DFT results

With r²SCAN with spin–orbit coupling, we obtain for holes in NbO(AsO4) [P4/n] a Seebeck coefficient S at room temperature and doping concentration 1e+18 cm⁻³ of 765 uV/K, a Seebeck coefficient S at room temperature and doping concentration 1e+19 cm⁻³ of 566 uV/K, a Seebeck coefficient S at room temperature and doping concentration 1e+20 cm⁻³ of 369 uV/K and a Seebeck coefficient S at room temperature and doping concentration 1e+21 cm⁻³ of 176 uV/K.
Calculations on hole-type charge carriers in In2SiTe6 [#15] with HSE06 with spin–orbit coupling yield a Seebeck coefficient S at room temperature and doping concentration 1e+18 cm⁻³ of 630 uV/K, a Seebeck coefficient S at room temperature and doping concentration 1e+19 cm⁻³ of 432 uV/K, a Seebeck coefficient S at room temperature and doping concentration 1e+20 cm⁻³ of 241 uV/K and a Seebeck coefficient S at room temperature and doping concentration 1e+21 cm⁻³ of 66 uV/K.
Calculations on electron carriers in Ca3Sn2O7 [#36] with HSE06 with spin–orbit coupling yield a Seebeck coefficient S at room temperature and doping concentration 1e+18 cm⁻³ of -385 uV/K, a Seebeck coefficient S at room temperature and doping concentration 1e+19 cm⁻³ of -196 uV/K and a Seebeck coefficient S at room temperature and doping concentration 1e+20 cm⁻³ of -60 uV/K.
Calculations on electron carriers in Sr6YRh(BO3)6 [#148] with r²SCAN with spin–orbit coupling (remark: The electrons are so heavy that they may hop rather than move in bands, which the calculation assumes) yield a Seebeck coefficient S at room temperature and doping concentration 1e+18 cm⁻³ of -756 uV/K, a Seebeck coefficient S at room temperature and doping concentration 1e+19 cm⁻³ of -558 uV/K, a Seebeck coefficient S at room temperature and doping concentration 1e+20 cm⁻³ of -360 uV/K and a Seebeck coefficient S at room temperature and doping concentration 1e+21 cm⁻³ of -164 uV/K.
Calculations on hole-type charge carriers in Tl2HgSnTe4 [#121] with r²SCAN with spin–orbit coupling (remark: The undoped crystal's own electrons and holes change the coefficient by 10 μV/K or more up to 10¹⁸ per cm³ at 300 K, up to 10¹⁹ at 600 K and up to 10²⁰ at 900 K, and the second set's often at heavier doping and lower temperature too. Those values, of which some even have their sign reversed, hang on the gap, and on giving electrons and holes the same relaxation time. r2SCAN usually makes a gap too narrow. HSE06 gives these bands a gap of 0.38 eV) yield a Seebeck coefficient S at room temperature and doping concentration 1e+18 cm⁻³ of 253 uV/K, a Seebeck coefficient S at room temperature and doping concentration 1e+19 cm⁻³ of 213 uV/K, a Seebeck coefficient S at room temperature and doping concentration 1e+20 cm⁻³ of 68 uV/K and a Seebeck coefficient S at room temperature and doping concentration 1e+21 cm⁻³ of 39 uV/K.
With r²SCAN with spin–orbit coupling, we obtain for electron carriers in Cs2KRhF6 [#225] a Seebeck coefficient S at room temperature and doping concentration 1e+18 cm⁻³ of -727 uV/K, a Seebeck coefficient S at room temperature and doping concentration 1e+19 cm⁻³ of -529 uV/K, a Seebeck coefficient S at room temperature and doping concentration 1e+20 cm⁻³ of -332 uV/K and a Seebeck coefficient S at room temperature and doping concentration 1e+21 cm⁻³ of -141 uV/K.
Calculations on electron carriers in Y4C7 [#14] with HSE06 with spin–orbit coupling yield a Seebeck coefficient S at room temperature and doping concentration 1e+18 cm⁻³ of -571 uV/K, a Seebeck coefficient S at room temperature and doping concentration 1e+19 cm⁻³ of -375 uV/K, a Seebeck coefficient S at room temperature and doping concentration 1e+20 cm⁻³ of -193 uV/K and a Seebeck coefficient S at room temperature and doping concentration 1e+21 cm⁻³ of -56 uV/K.
Calculations on hole-type charge carriers in C8H6CdClN3O3S [#4] with r²SCAN with spin–orbit coupling yield a Seebeck coefficient S at room temperature and doping concentration 1e+18 cm⁻³ of 671 uV/K, a Seebeck coefficient S at room temperature and doping concentration 1e+19 cm⁻³ of 473 uV/K, a Seebeck coefficient S at room temperature and doping concentration 1e+20 cm⁻³ of 275 uV/K and a Seebeck coefficient S at room temperature and doping concentration 1e+21 cm⁻³ of 79 uV/K.
Calculations on hole-type charge carriers in CsGa7 [#166] with r²SCAN with spin–orbit coupling (remark: The undoped crystal's own electrons and holes change the coefficient by 10 μV/K or more up to 10²⁰ per cm³ at 300 K, up to 10²⁰ at 600 K and up to 10²⁰ at 900 K, and the second set's often at heavier doping and lower temperature too. Those values, of which some even have their sign reversed, hang on the overlap, and on giving electrons and holes the same relaxation time. r2SCAN can close a real gap. HSE06 gives these bands no gap) yield a Seebeck coefficient S at room temperature and doping concentration 1e+18 cm⁻³ of -28 uV/K, a Seebeck coefficient S at room temperature and doping concentration 1e+19 cm⁻³ of -28 uV/K, a Seebeck coefficient S at room temperature and doping concentration 1e+20 cm⁻³ of -30 uV/K and a Seebeck coefficient S at room temperature and doping concentration 1e+21 cm⁻³ of 1 uV/K.
Calculations on electron carriers in ZrW2O8 (zirconium tungstate) [#164] with HSE06 with spin–orbit coupling yield a Seebeck coefficient S at room temperature and doping concentration 1e+18 cm⁻³ of -510 uV/K, a Seebeck coefficient S at room temperature and doping concentration 1e+19 cm⁻³ of -315 uV/K, a Seebeck coefficient S at room temperature and doping concentration 1e+20 cm⁻³ of -147 uV/K and a Seebeck coefficient S at room temperature and doping concentration 1e+21 cm⁻³ of -59 uV/K.
With r²SCAN with spin–orbit coupling, we obtain for hole-type charge carriers in ThOSe (thorium oxyselenide) [#129] (remark: The undoped crystal's own electrons and holes change the coefficient by 10 μV/K or more up to 10¹⁸ per cm³ at 900 K, and the second set's often at heavier doping and lower temperature too. Those values hang on the gap, and on giving electrons and holes the same relaxation time. r2SCAN usually makes a gap too narrow. HSE06 gives these bands a gap of 1.36 eV) a Seebeck coefficient S at room temperature and doping concentration 1e+18 cm⁻³ of 391 uV/K, a Seebeck coefficient S at room temperature and doping concentration 1e+19 cm⁻³ of 209 uV/K, a Seebeck coefficient S at room temperature and doping concentration 1e+20 cm⁻³ of 99 uV/K and a Seebeck coefficient S at room temperature and doping concentration 1e+21 cm⁻³ of 29 uV/K.
Calculations on holes in BaTa6O16 [Amm2] with r²SCAN with spin–orbit coupling yield a Seebeck coefficient S at room temperature and doping concentration 1e+18 cm⁻³ of 636 uV/K, a Seebeck coefficient S at room temperature and doping concentration 1e+19 cm⁻³ of 438 uV/K, a Seebeck coefficient S at room temperature and doping concentration 1e+20 cm⁻³ of 242 uV/K and a Seebeck coefficient S at room temperature and doping concentration 1e+21 cm⁻³ of 64 uV/K.
With r²SCAN with spin–orbit coupling, we obtain for holes in HoOF [R-3m] a Seebeck coefficient S at room temperature and doping concentration 1e+18 cm⁻³ of 724 uV/K, a Seebeck coefficient S at room temperature and doping concentration 1e+19 cm⁻³ of 525 uV/K, a Seebeck coefficient S at room temperature and doping concentration 1e+20 cm⁻³ of 327 uV/K and a Seebeck coefficient S at room temperature and doping concentration 1e+21 cm⁻³ of 132 uV/K.
Calculations on electron carriers in VO(AsO4) (vanadyl arsenate) [#62] with HSE06 with spin–orbit coupling (remark: The electrons are so heavy that they may hop rather than move in bands, which the calculation assumes) yield a Seebeck coefficient S at room temperature and doping concentration 1e+18 cm⁻³ of -724 uV/K, a Seebeck coefficient S at room temperature and doping concentration 1e+19 cm⁻³ of -526 uV/K, a Seebeck coefficient S at room temperature and doping concentration 1e+20 cm⁻³ of -327 uV/K and a Seebeck coefficient S at room temperature and doping concentration 1e+21 cm⁻³ of -132 uV/K.
With r²SCAN with spin–orbit coupling, we obtain for electron carriers in NaSmTe2 [#166] (remark: The undoped crystal's own electrons and holes change the coefficient by 10 μV/K or more up to 10¹⁸ per cm³ at 900 K, and the second set's often at heavier doping and lower temperature too. Those values hang on the gap, and on giving electrons and holes the same relaxation time. r2SCAN usually makes a gap too narrow. In the DFT code and without spin-orbit coupling, HSE06 gives these bands a gap of 1.72 eV) a Seebeck coefficient S at room temperature and doping concentration 1e+18 cm⁻³ of -515 uV/K, a Seebeck coefficient S at room temperature and doping concentration 1e+19 cm⁻³ of -318 uV/K, a Seebeck coefficient S at room temperature and doping concentration 1e+20 cm⁻³ of -140 uV/K and a Seebeck coefficient S at room temperature and doping concentration 1e+21 cm⁻³ of -38 uV/K.
With HSE06 with spin–orbit coupling, we obtain for electron carriers in NaBaPdH3 [#194] a Seebeck coefficient S at room temperature and doping concentration 1e+18 cm⁻³ of -590 uV/K, a Seebeck coefficient S at room temperature and doping concentration 1e+19 cm⁻³ of -393 uV/K, a Seebeck coefficient S at room temperature and doping concentration 1e+20 cm⁻³ of -206 uV/K and a Seebeck coefficient S at room temperature and doping concentration 1e+21 cm⁻³ of -82 uV/K.